Q: What does r²SCAN give for monoclinic La2PtSi2 (C2/m, #12)?
A: The bulk modulus B_0 is 79 GPa.

Q: What does r²SCAN give for Y2CuZn (P4/mmm)?
A: The bulk modulus B_0 is 69 GPa.

Task: estimate the r²SCAN+U result for tetragonal SrNi2Sn2O7 (I4/mmm, #139).
Answer: bulk modulus B_0 168 GPa

Q: What does r²SCAN give for orthorhombic V3MnRu4 (Pmmm, #47)?
A: The bulk modulus B_0 is 247 GPa.

Task: estimate the r²SCAN+U result for rhombohedral Ba2MnB6O12 (R-3, #148).
Answer: bulk modulus B_0 66 GPa

Q: What does r²SCAN give for ZnPt2O6 (P-31m)?
A: The bulk modulus B_0 is 156 GPa.

Q: What does r²SCAN give for RbCd(NO2)3 (R3)?
A: The bulk modulus B_0 is 36 GPa.

Task: estimate the r²SCAN result for rhombohedral SrMg2Zn2In2 (R-3m, #166).
Answer: bulk modulus B_0 44 GPa